According to r²SCAN, the (110) surface of zinc-blende GaAs (F-43m) (18.4 Å film) has an average nearest-neighbour interatomic distance of 2.443 Å, a height difference between the highest and lowest nuclei in the film of 16.51 Å and a shortest interatomic distance of 2.420 Å.
At the GGA-PBE level, the (110) face of thortveitite-type yttrium disilicate (10.8 Å thick layer) shows an average nearest-neighbour interatomic distance of 1.749 Å, a height difference between the highest and lowest nuclei in the film of 9.704 Å and a shortest interatomic distance of 1.629 Å.